DFT results

r2SCAN+rVV10 gives the (1 0 0) Tm₃S₄ surface (Cmmm) a surface energy of 0.84 J/m2.

r²SCAN predicts that the (0 0 1) Zr₄N₃ surface (I4/mmm) has a surface energy of 1.68 J/m2.